Simulation summary

Pb2CaTa3O9 (P4/mmm) by DFT (PBEsol) => formation energy -2.37 eV/atom
PbZnSe2 (P-6m2) by SevenNet-l3i5 (machine-learned potential) (remark: doubtful: it includes the strain energy of another functional's geometry) => formation energy -0.43 eV/atom
Zr2Ti2NbN5 (Immm), +3% biaxial strain in the (100) plane by r2SCAN meta-GGA => density of states within about 0.2 eV of the Fermi energy 0.386 states/eV per atom, ΔE vs. the undeformed cell 30.65 meV per atom, average in-plane stress (σxx + σyy)/2 (tensile > 0) 15.05 GPa
CdZn2O3 (I-4m2), +1.5% biaxial strain in the (001) plane by DFT (PBEsol) (remark: without LO-TO splitting) => highest-frequency Γ mode without LO–TO splitting 497 cm-1
CaF2-type NiSi2 by DFT-LDA => density of states within about 0.2 eV of the Fermi energy 0.287 states/eV per atom, average electron speed at the Fermi level 6.770 10⁵ m/s, Hill-averaged shear modulus GH 56.12 GPa, Young's modulus (Voigt–Reuss–Hill average) 150.8 GPa, C11 205.5 GPa, C12 138.1 GPa
TaNbP2 (Imm2), +0.5% biaxial strain in the (010) plane by PET-OMat-S (machine-learned potential) => lowest zone-centre optic mode frequency (negative when imaginary) 154.3 cm-1
LaYAl2O6 (R32) by HSE06@PBE => computed E_gap 6.68 eV
Sc2YN3 (I4/mmm), on the lattice of Sc2InN3 by DFT-LDA => density of states within about 0.2 eV of the Fermi energy 0.037 states/eV per atom